crystal; symmetry; theory; highest polar LO phonon frequency [cm⁻¹]
Sn(PF6)F; P1; r²SCAN and r²SCAN+rVV10; 923
Cr1 F6 Na1 Rb2; Fm-3m; r²SCAN+U and HSE06; 583
Li3NbO4; P2/c; r2SCAN; 830
Cr1 Ga1 O6 Sb1; P42nm; r²SCAN+U and HSE06; 806